According to r2SCAN, crystalline IrOs deposited on a-Al₂O₃ (remark: a learned potential made the glass; this method failed its lab check) has an effective metal work function of 5.137 eV. According to r2SCAN, Co₃Ta deposited on a-SiO₂ (remark: a learned potential made the glass) has an effective metal work function of 4.096 eV, a work function of the metal surface exposed by separating the interface of 4.256 eV and an unrelaxed interfacial separation energy per unit area of 1.171 J/m². According to r2SCAN, crystalline Ir₃Tc deposited on a-ZrO₂, interfacial oxygen 7 nm⁻² (remark: a learned potential made the glass; this method failed its lab check) has an effective metal work function of 5.644 eV. According to r2SCAN, crystalline W₃ZrN₄ deposited on a-ZrO₂, interfacial oxygen 2 nm⁻² (remark: a learned potential made the glass; this method failed its lab check) has an effective metal work function of 3.936 eV. According to r2SCAN, NbRu deposited on a-Al₂O₃ (remark: a learned potential made the glass; this method failed a lab check: effective work function on HfO₂) has an effective metal work function of 4.091 eV. At the r2SCAN level, crystalline MoN deposited on a-HfO₂, interfacial oxygen 4.5 nm⁻² (remark: a learned potential made the glass; this method failed its lab check) shows an effective metal work function of 5.059 eV. At the r2SCAN level, CoV on amorphous HfSiO4 (remark: a learned potential made the glass; this method failed a lab check: effective work function on HfO₂) shows an effective metal work function of 4.158 eV. According to r2SCAN, crystalline Os deposited on a-Al₂O₃, interfacial oxygen 7 nm⁻² (remark: a learned potential made the glass; this method failed its lab check) has an effective metal work function of 6.119 eV. At the r2SCAN level, crystalline NbTiC₂ deposited on a-HfSiO₄, interfacial oxygen 4.5 nm⁻² (remark: a learned potential made the glass; this method failed its lab check) shows an effective metal work function of 4.025 eV. At the r2SCAN level, largely disordered Au₃Zr deposited on a-Al₂O₃ (remark: a learned potential made the glass; this method failed its lab check) shows an effective metal work function of 3.998 eV. According to r2SCAN, largely disordered AlZn on amorphous ZrO2 (remark: a learned potential made the glass; this method failed its lab check) has an effective metal work function of 3.623 eV. At the r2SCAN level, crystalline Ta3WN4 on amorphous HfO2 with 2 O/nm² between them (remark: a learned potential made the glass; this method failed its lab check) shows an effective metal work function of 4.818 eV. According to r2SCAN, Zr₃Sc deposited on a-ZrO₂ (remark: a learned potential made the glass; this method failed a lab check: effective work function on HfO₂) has an effective metal work function of 3.663 eV. According to r2SCAN, Bi₃Ni deposited on a-HfO₂ (remark: a learned potential made the glass; this method failed a lab check: effective work function on HfO₂) has an effective metal work function of 4.444 eV. At the r2SCAN level, BaTa deposited on a-SiO₂ (remark: a learned potential made the glass) shows an effective metal work function of 2.811 eV and a work function of the metal surface exposed by separating the interface of 2.252 eV. At the r2SCAN level, CrFe deposited on a-ZrO₂ (remark: a learned potential made the glass; this method failed a lab check: effective work function on HfO₂) shows an effective metal work function of 4.255 eV.